DFT results

We ran r²SCAN+rVV10 on an Al atom (bonded to 2 C, and to Si of the surface) of intact adsorbed AlHMe2 on clean NiSi(010) slab (Miller indices referred to the Pnma cell with b shortest) (coverage 0.89 × 10¹⁴ cm⁻²) (remark: the thin slab distorts; the surface is metastable, as it has a lower form; partly dissociated, with a bond stretched by over 18%; at best metastable, as a reacted form is lower) and found that its bond distance R(Al–C) is 1.96 angstrom, its Al–Si bond length to the surface is 2.49 angstrom and its vertical distance above the highest heavy atom of the adsorbate-free surface is 2.3 angstrom.

When an Al atom (in C2H5Al; bonded to C, and to 3 O of the surface) of the adsorbed product of the step O-H* + O-AlEt2* → (O)2AlEt* + C2H6 (earlier: AlEt3 monomer binds at O-H and loses Et as C2H6) on hydroxylated hexagonal La2O3(0001), with 10.0 OH per nm² (coverage 0.83 per nm²) is calculated with r²SCAN+rVV10 (remark: one of several forms of this termination; the surface is metastable, as it has a lower form; the product may have lower forms), the bond distance R(Al–C) is 1.97 angstrom, the smallest r(Al–O) to a substrate atom is 1.77 angstrom, the maximum Al–O bond distance to the substrate is 1.81 angstrom and the vertical distance above the highest heavy atom of the adsorbate-free surface is 0.6 angstrom.